Calculated properties

When monoclinic Cu₄O₆SeF₂ (space group C2) is calculated with r2SCAN+U, the altermagnetic (AM) stabilisation energy ΔE = min(E_non-AM) − min(EAM) is 1.4 meV per magnetic atom, the average altermagnetic spin splitting is 0.112 eV and the max. AM spin splitting is 0.41 eV. We ran r2SCAN+U on Ni2PtO4 (space group P2221) and found that its altermagnetic (AM) stabilisation energy ΔE = min(E_non-AM) − min(EAM) is -13.8 meV per magnetic atom. We ran r2SCAN+U on tetragonal Cu₂SiO₄ (space group I-42m) and found that its altermagnetic (AM) stabilisation energy ΔE = min(E_non-AM) − min(EAM) is -10.2 meV per magnetic atom. When Fe11O16 (space group P63mc) is calculated with r2SCAN+U, the altermagnetic (AM) stabilisation energy ΔE = min(E_non-AM) − min(EAM) is -78.9 meV per magnetic atom. When monoclinic MnSiO₃ (space group P2₁/c) is calculated with r2SCAN+U, the altermagnetic (AM) stabilisation energy ΔE = min(E_non-AM) − min(EAM) is -0.7 meV per magnetic atom. We ran r2SCAN+U on monoclinic Li₃Mn₂C₃O₉F (space group Cc) and found that its altermagnetic (AM) stabilisation energy ΔE = min(E_non-AM) − min(EAM) is -0.4 meV per magnetic atom. When stoiberite (V₂Cu₅O₁₀) is calculated with r2SCAN+U, the altermagnetic (AM) stabilisation energy ΔE = min(E_non-AM) − min(EAM) is -1.3 meV per magnetic atom. When tetragonal InMnCeCl₆ (space group P4₂nm) is calculated with r2SCAN+U, the altermagnetic (AM) stabilisation energy ΔE = min(E_non-AM) − min(EAM) is -0.6 meV per magnetic atom.